Calculated properties

When SnCdCl6 in R-3 is calculated with TM, the atomic volume is 24.2 Å³/atom.

Experiment gives GaAgO2 (R-3m) a band gap of 2.38 eV (α, delafossite). We ran RS-DDH on alpha-GaAgO2 and found that its calculated band-gap energy is 2.22 eV.

We ran SevenNet-l3i5 (machine-learned potential) on ordered Ga0.2Al0.8N in I4/m and found that its elastic stiffness constant C44 is 245.0 GPa, its isotropic Poisson ratio (VRH) is 0.247, its longitudinal wave speed c_L in a polycrystal is 9.878 km/s, its shear sound speed (polycrystalline) is 5.728 km/s and its θ_D^el is 921.9 K.

We ran PET-MAD-S 1.6 (machine-learned potential) on Ga4N3As in P3m1 (+3% uniaxial strain along [1-100]) and found that its lowest optical phonon frequency at Γ (imaginary shown as negative) is 66.41 cm⁻¹.

We ran PBE0 on GaInB3P5 in Cm and found that its calculated band-gap energy is 1.49 eV.

When In6NP2As3 in P3m1 (+1% equibiaxial strain in (0001)) is calculated with PET-OMAD-S (machine-learned potential) (remark: without LO-TO splitting), the highest-frequency Γ mode without LO–TO splitting is 501 cm⁻¹.

We ran GGA-PBEsol on AlZnLu in Imma (keeping the LaZnAl lattice) and found that its room-temperature resistivity is 27.1 micro-ohm cm.

We ran HSE06 on CaSrBa2S4 in P2/m and found that its calculated lowest direct bandgap is 3.163 eV.

When Cu2RhIr in P4mm is calculated with PBEsol+DMFT, the largest lasting magnetic moment of any d shell in the paramagnetic regime is 0.118 μB, the highest instantaneous on-site magnetic moment of the d electrons is 1.257 μB and the mass enhancement factor is 1.071.

When GaNiRuZr in F-43m is calculated with GGA-PBEsol, the bulk modulus is 188 GPa.

We ran PET-OMAD-S+D3(BJ) (machine-learned potential) on rhombohedral KNbO3 in R3m (+1.5% uniaxial strain along [1-100]) and found that its ΔE vs. the undeformed cell is 1.263 meV atom⁻¹ and its tension-positive uniaxial stress is 2.100 GPa.

When NiRuY2 in P4/mmm is calculated with GGA-PBEsol, the room-temperature resistivity is 11.4 micro-ohm cm.